DFT results

At the DD-r²SCAN level, the Ir_Al defect in w-AlN (net spin moment: 2 μB for charge -2, 1 μB for charge -3, metastable defect configuration for charge -3) shows a (2−/3−) triple acceptor level above the valence band of 5.73 eV and a (2−/3−) triple acceptor level below the conduction band of 0.91 eV.
According to rev-vdW-DF2, the reaction Ru(CH2CHCH2)2(cod)* → Ru(CH2CHCH2)2* + cod* on Ru(0001) precovered with 1.9 CH2CHCH2 per nm² (1.59 nm² cell, cod: 1,5-cyclooctadiene) (remark: this method missed its lab check on clean surfaces' barriers; DFT didn't follow the whole path; the saddle is mainly another motion than the bond's breaking; the clean surface's value is doubtful) has a change in transition-state energy from the clean surface, with both energies relative to the gas of 0.59 eV.